[harmonic transition-state theory on r2SCAN+rVV10//rev-vdW-DF2] CH₃CH(CH₃)OH* → CH₃CH(CH₂)OH* + H* on Ru(0001) precovered with 9.8 CO/nm², surface cell area 1.02 nm² (remark: the same calculation in rev-vdW-DF2 missed its lab check on clean surfaces' barriers; may be too fast, as any rise to the separated fragments isn't counted): log10 of the forward rate constant in s⁻¹ at 200 °C = 3.0, log10 of the forward rate constant in s⁻¹ at 300 °C = 4.6, log10 of the forward rate constant in s⁻¹ at 400 °C = 5.7
[harmonic transition-state theory on r2SCAN+rVV10//rev-vdW-DF2] the reaction HCOOH* → CHOH* + O* on Ir(211) precovered with 1.6 (EtCp) per nm², 1.82 nm² cell (remark: the same calculation in rev-vdW-DF2 missed its lab check on clean surfaces' barriers): log10 of the forward rate constant in s⁻¹ at 200 °C = 5.2, log10 of the forward rate constant in s⁻¹ at 300 °C = 6.5, log10 of the forward rate constant in s⁻¹ at 400 °C = 7.3, log10 of the reverse reaction rate per site in s⁻¹ at unit coverages and 300 °C = 0.0
[harmonic transition-state theory on RPBE//rev-vdW-DF2] Rh(100): cyclo[C(CHCHO)CHCHCHCH]* → cyclo[C(CHCO)CHCHCHCH]* + H*: log10 of the forward rate constant in s⁻¹ at 200 °C = 7.9, log10 of the forward rate constant in s⁻¹ at 300 °C = 8.9, log10 of the forward rate constant in s⁻¹ at 400 °C = 9.5, log10 of the reverse reaction rate per site in s⁻¹ at unit coverages and 300 °C = 8.0, log10 of the fraction of gas-phase collisions with the surface that lead to reaction at 300 °C = 0.0